DFT results

orthorhombic CuTi₄C₂ in Cmcm by DFT (r2SCAN) → interband ε2 at 0.5 eV 56, interband ε2 at 0.75 eV 37, interband ε2 at 1 eV 36, interband ε2 at 1.25 eV 25, interband ε2 at 1.5 eV 18, interband ε2 at 2 eV 13
monoclinic RuCoNb in C2/m by DFT (r2SCAN) → maximum integrated spin magnetization within an atomic sphere 1.35 μ_B
tetragonal Ag₂CuY₃ in P4/mmm by DFT (r2SCAN) (remark: metallic, and in good metals electrons carry most of the heat) → B/G ratio 2.28, speed of longitudinal sound waves 4.18 km/s, shear sound velocity 2.20 km/s, mean acoustic wave velocity 2.46 km/s, θD 258 K, minimum lattice contribution to the thermal conductivity 0.59 W m-1 K-1
triclinic C₁₆H₈Cl₂N₂O₂S₂ in P1̄ by r2SCAN+rVV10 → hole effective mass at 16 degrees from the crystallographic a direction 1.1 m_0, hole effective mass at 8° from [11̄1] 5.1 m_0, hole effective mass at 25° from [111] 32 m_0